When polar Pca2₁ HfO$_{2}$ with cation-site fractions of 3.12% Gd and 3.12% Nb (fully relaxed Hf$_{30}$GdNbO$_{64}$ supercell, one special quasi-random structure) is calculated with r²SCAN+rVV10, the mean static k value at fixed strain is 21.6, the ε$_{aa}$(0) at fixed strain, a being the long axis is 19.3, the low-frequency dielectric constant along [010], clamped cell is 23.5 and the static dielectric tensor component ε$_{33}$ at fixed strain, with 3 along the polar axis c is 22.1. When the bcc Mo(110)/TiN(111)/bcc Mo(110) junction with 7 atomic layers of Ti-terminated rock-salt TiN (bottom layer first, 10, 9 and 10 surface cells matched in that order, strain at most 0.9%, close-packed rows parallel) is calculated with RPBE (remark: the same calculation in r2SCAN missed its lab check; an idealized interface), the work of adhesion between the TiN and the upper Mo is 4.41 J/m^2. When an O atom (of a hydroxyl; neighbours Zn at 1.95 Å (which has 4 O), Ga at 2.04 Å (5 O), In at 2.62 Å (4 O); H at 0.981 Å; 0.98 Å from the defect) at interstitial H (charge -1; as a hydroxyl; nearest metals Zn at 2.4 Å, Ga at 2.6 Å, Ga at 2.7 Å, Zn at 3.0 Å and Ga at 3.0 Å) in In-Ga-Zn oxide (amorphous, 1:1:2 metal atomic ratio) is calculated with DFT (r2SCAN) (remark: not checked against measurements; a learned potential made the glass; metals trap two of the electrons, and in HSE06 such forms are almost never as stable as charge +1; without the cell's charged background, about 0.2 eV higher per unit of positive charge; with the core hole its sign may differ), the initial-state ΔBE(O 1s) vs. the O mean in the defect-free film is 0.52 eV and the defect-induced initial-state shift in the O 1s binding energy of the same atom is 0.94 eV. When H_O in the Pt(111)/a-HfO$_{2}$/Pt(111) stack (at interface 1, 1.9 Å away from the last atomic plane of the electrode, bonded to 2×Hf and 1×Pt, 9.9×10¹³ cm⁻²) is calculated with hybrid DFT (HSE06) (remark: one site in one model; the defect moves or rebonds away from this site; includes a wider rearrangement of the stack; run without spin; not checked against measurements), the formation energy at the Fermi energy of the electrode, using H$_{2}$ and O$_{2}$ molecules as chemical potential references is 1.39 eV. We ran DFT (r2SCAN) on vacancy-assisted copper migration in WSi$_{2}$ [I4/mmm] (substituting for Si, as a complex with a vacant Si site) (remark: this method missed its lab check; may not be converged with the cell's size) and found that its activation energy of diffusion at a fixed vacancy concentration is 1.21 eV. We ran r²SCAN+rVV10 on a freestanding (110)-oriented monoclinic ZrO$_{2}$ (P21/c) thin film with a thickness of 8 cation layers (2 O replaced by 2 F apiece on each surface per 39 Å² cell) (remark: not checked against measurements) and found that its interlayer spacing between cation layers 1 and 2 (numbered from the surface, averaged over both faces) is 1.579 Å, its interlayer spacing between cation layers 2 and 3 (numbered from the surface, averaged over both faces) is 2.072 Å, its interlayer spacing between cation layers 3 and 4 (numbered from the surface, averaged over both faces) is 1.552 Å and its interlayer spacing between cation layers 4 and 5 (numbered from the surface, averaged over both faces) is 2.096 Å. We ran DFT (PBEsol) on Cl-decorated Σ5 (310)[001] symmetric tilt GB in face-centred cubic Rh (with 1.09 solute atoms per square nanometre) (remark: the same calculation in r2SCAN missed its lab check) and found that its ΔE$_{seg}$ of the lowest-energy segregation site vs. the most stable bulk Rh site (negative = favourable) is -1.55 eV. We ran HISS on interstitial molecular N$_{2}$ in amorphous gallium zinc oxide (Ga:Zn = 1:5) (E$_{F}$ = E$_{CBM}$, with respect to N$_{2}$(g)) (remark: a learned potential made the glass; not checked against measurements; without dispersion) and found that its standard deviation among sites neighboring voids of the formation energy of the defect with charge 0 is 0.42 eV. We ran r²SCAN+rVV10 on the reaction Si-Si + NH3 → Si-NH2 + H-Si of one molecule with one Si-Si bond in Si$_{40}$C$_{44}$H$_{60}$ model of a-SiC:H at 42 at% H (lowest identified by screening such bonds) (remark: this method missed its lab check on reaction energies; the glass is a bond-switching model) and found that its E(product) − E(empty glass) − E(free molecule) is -0.38 eV. As measured, Ge (Fd-3m) has a defect level above the valence band of 0.22 eV (for Ni, first acceptor level) and a defect level below the conduction band of 0.31 eV (for Ni, acceptor). We ran hybrid DFT (HSE06) on a substitutional nickel dopant in Ge-I (remark: an unsure finite-size correction; spin-orbit coupling matters here, and is left out; less sure for a partly filled d or f shell; this method missed its lab check) and found that its acceptor ionization energy (0/−) is 0.14 eV and its acceptor level (0/−) below E$_{c}$ is 0.62 eV. When a Cl atom (in Cl4Ta; bonded to Ta, and to 2 Mo of the surface) of reacted TaCl5 (split into Cl4Ta (on Mo and O) and Cl (on Mo)) on half-monolayer (2×1) phase of O in triply coordinated sites on Mo(110) (coverage 0.89 × 10¹⁴ cm⁻²) is calculated with PBEsol ΔSCF on r²SCAN+rVV10 geometries (remark: its lab check passed, but had no case like this; other products may be lower), the BE(Cl 2p3/2) relative to the Fermi edge with single-line experimental calibration is 199.03 eV. We ran CCSD(T)//PBE0-D3(BJ) on the gas-phase reaction AsH2(NiPr2) → AsH + HNiPr2 (remark: not checked against measurements; the products need a change of spin) and found that its single-step barrier height in enthalpy at 298 K is 165.9 kJ/mol. When an O atom (bonded to 1 In and 2 Ga; 1.66 Å from the defect) at interstitial H (charge +1; as a hydroxyl; nearest metals Ga at 2.4 Å, Ga at 2.5 Å, Ga at 2.5 Å, Ga at 2.7 Å and In at 3.2 Å) in In-Ga-Zn oxide (amorphous, 1:3:2 metal atomic ratio) is calculated with HSE06 on r²SCAN geometries (remark: such values missed their lab check; a learned potential made the glass; the sign means little, as η is near 1), the NQCC C_Q for ¹⁷O is 3.95 MHz. We ran r²SCAN on HSE06 geometries on phosphorus incorporated on the oxygen sublattice in quartz (SiO$_{2}$) [P3$_{2}$21] (charge +1, spin 1, about C1 symmetry, nucleus: O with 2 Si at 1.60 to 1.63 Å, 3.02 Å from the atom with the most spin) (remark: the ground state is unsure) and found that its ¹⁷O quadrupole coupling constant is -4.62 MHz and its local spin population from Voronoi analysis is 0.043 electrons. We ran transition-state theory on HSE06-D3(BJ)//r²SCAN+rVV10 on butanethiol adsorbed on amorphous MoO3 with 4.1 OH per nm² (a model of molybdenum's native oxide) (1.46 nm² cell, gas at 10 Pa) (remark: not checked against measurements; one patch of a glass that a learned potential made) and found that its base-10 logarithm of the equilibrium fractional coverage of the intact adsorbate at 250 °C, without reactions is -6.4. We ran DFT (r2SCAN) on an In atom (neighbours O at 2.07, 2.13, 2.23, 2.25, 2.26 and 2.27 Å; nearest metal Ga at 3.06 Å; 4.51 Å from the defect) at an O vacancy (charge +1; the missing O was bonded to 1 Ga and 3 Zn; nearest metals Ga at 1.8 Å, Zn at 1.9 Å, Zn at 2.1 Å, Zn at 2.6 Å and Ga at 3.1 Å) in In-Ga-Zn oxide (amorphous, 1:3:6 metal atomic ratio) (remark: not checked against measurements; a learned potential made the glass; this method's Ga and In couplings were 30 to 70% too small in two measured radicals; the isotropic part lacks core polarization; this form is never the stable one in HSE06) and found that its isotropic part of the ¹¹⁵In hyperfine tensor is 114 MHz, its A$_{min}$(¹¹⁵In) (hyperfine principal value of smallest magnitude) is 110 MHz, its A$_{mid}$(¹¹⁵In) (hyperfine principal value of intermediate magnitude) is 110 MHz and its principal value of A(¹¹⁵In) with the largest magnitude is 121 MHz. We ran r²SCAN+rVV10 on the reaction SiH3CH3(g) → SiH2CH3* + H* (dissociative adsorption) at the two atoms of one dimer (bare Si and bare Si) on bare Si(001)-(2×1) surface, biaxial strain +3.0% (2.51 nm² supercell) (remark: this method missed its lab check on barriers) and found that its E$_{a}$ (relative to the adsorbed state) is 0.24 eV, its ΔE‡ measured from the infinitely separated reactants is -0.38 eV, its activation energy of the reverse reaction is 2.02 eV and its overall activation energy, largest rise from any state to a later one is 0.24 eV. We ran r²SCAN+rVV10 on the reaction O-H* + Hf(NEt2)4 → O-Hf(NEt2)3* + HNEt2 (first ligand exchange) on hydroxylated monoclinic HfO2(-111), with 2.3 terminal OH and 2.3 bridging OH per nm² (1.31 nm² cell) (remark: crowded by its periodic images) and found that its ΔE$_{ZPE}$ of the intrinsic activation barrier (adsorbed state → TS) is -0.07 eV and its ZPE correction to the apparent activation barrier, measured from the separated reactants is -0.08 eV. When the aqueous conversion of [Ce(C2H4NO2)(H2O)7]²⁺ (tricapped trigonal prismatic, doublet, ligand bound by 2 carboxyl O) to [Ce(C2H4NO2)(H2O)7]²⁺ (square antiprismatic, doublet, ligand bound by 1 carboxyl O) (ligand, in any protonation state: glycinate) is calculated with ωB97M-V/SMD//B3LYP-D4 with no outer waters (remark: not checked against measurements), the ΔG° at 25 °C is 1.3 kJ/mol. We ran r²SCAN-D4//PBE0-D3(BJ) on the gas-phase reaction RuF5 + H2 → RuHF4 + HF (remark: not checked against measurements; oxidative addition wasn't searched) and found that its single-step enthalpy of the transition state relative to separated reactants at 298 K is 37.7 kJ/mol. When H interstitial close to the Si(110)/SiO$_{2}$ interface (0.0 Å on the Si side of interface 2, coordinated by 1 O at charge +1 and by 1 Si at charge -1) is calculated with hybrid DFT (HSE06) (remark: one site in one model; its depth differs with its charge), the total spin magnetization in charge state +1 is 0.00 μB, the shortest bond length of the H atom, to O, charge state +1 is 0.987 Å and the intrinsic atomic orbital charge, H atom, q = +1 is 0.42 e. We ran DFT (r2SCAN) on an O atom (bonded to 2 In and 2 Zn; to 3 In and 1 Zn without the defect; 2.26 Å from the defect) at an O vacancy holding one H (charge +1; as H on metal; the missing O was bonded to 1 In and 3 Zn; nearest metals Zn at 1.9 Å, Zn at 2.3 Å, In at 2.6 Å, Zn at 2.9 Å and Ga at 3.2 Å) in melt-quenched amorphous InGaZnO$_{4}$ (quench rate 270 K/ps) (remark: such values missed their lab check; a learned potential made the glass; includes a lasting rearrangement of the glass) and found that its NQCC C_Q for ¹⁷O is 2.66 MHz and its quadrupolar asymmetry parameter η$_{Q}$ is 0.84. When O vacancy with 2 added H atoms near the amorphous HfO$_{2}$/amorphous InGaZn$_{4}$O$_{7}$ interface (0.9 Å deep in a-InGaZn$_{4}$O$_{7}$, measured from interface 2) is calculated with HISS (remark: one site in one model; one charge is only metastable; the glass itself may hold the carrier; includes a wider rearrangement of the stack; the same calculation in HSE06 missed its lab check), the thermodynamic charge-state transition energy (+2/0) measured from the valence band top of amorphous InGaZn$_{4}$O$_{7}$ is 4.09 eV. We ran hybrid DFT (HSE06) on tantalum incorporated on the cadmium sublattice in hexagonal CdSe and found that its zero-phonon line for electron capture in charge state +3 is 0.94 eV, its relaxation energy for electron capture in charge state +3 is 0.30 eV, its mean phonon energy E$_{ph}$ for capture of an electron by the +3 charge state is 24 meV, its HR factor S, lower limit (e⁻ capture, charge state +3) is 12.4, its classical nonradiative multiphonon (NMP) barrier for electron capture in charge state +3 is 0.33 eV and its peak photon energy emitted if electron capture by the +3 charge state is radiative is 0.63 eV.